{"formula": "the reaction SiH2I2* → SiHI2* + H* on Si-terminated MnP-type RhSi(011) (axes b < a < c)", "xc": "RPBE//rev-vdW-DF2", "remark": "it probably has a faster way to split; the saddle is mainly another motion than the bond's breaking; the top lies below the separated reactants or products", "apparent activation energy relative to the gas-phase reactant [eV]": 0.23}